Calculated properties

With r2SCAN molecular dynamics, we obtain for the recoil ejection of N from the surface of (110)-oriented copper with 1.4 × 10¹⁴ nitrogen atoms/cm² added to its bare surface (single trajectory, topmost N bonded to 5 Cu atoms of the slab and given 4.789 eV of kinetic energy along the outward normal, 0.72 nm² supercell, T = 0 K) a force pulling the N back (at 6.83 fs) of 2.76 eV/Å, a force pulling the N back (at 14.98 fs) of 3.23 eV/Å, a force pulling the N back (at 26.64 fs) of 1.47 eV/Å, a force pulling the N back (at 40.11 fs) of 0.69 eV/Å and a force pulling the N back (at 62.56 fs) of 0.26 eV/Å.